Formula, Symmetry, Theory, Result
CaLa2MoO6, "P2_1/c, #14", r2SCAN+U, second-order elastic constant C11 232 GPa; second-order elastic constant C12 133 GPa; second-order elastic constant C13 93.2 GPa; second-order elastic constant C22 228 GPa; second-order elastic constant C23 96.1 GPa; second-order elastic constant C33 219 GPa
CsEuF3, Pm-3m, DFT-r2SCAN, Drude plasma frequency 0.54 eV; root-mean-square Fermi velocity 1.52 ×10⁵ m/s; ρλ 487 ×10⁻¹⁶ Ω m²; degree of transport spin polarisation 86 %
Y8CuSe7, "Fm-3m, #225", DFT-r2SCAN, second-order elastic constant C11 171 GPa; second-order elastic constant C12 25.0 GPa; second-order elastic constant C44 25.9 GPa
SrYGe3, "Cmcm, #63", DFT-r2SCAN, Drude plasma frequency 2.86 eV; root-mean-square Fermi velocity 4.18 ×10⁵ m/s; ρλ 28.6 ×10⁻¹⁶ Ω m²; smallest principal plasma frequency 2.11 eV; largest principal plasma frequency 3.76 eV; ρλ product along the best axis 17.2 ×10⁻¹⁶ Ω m²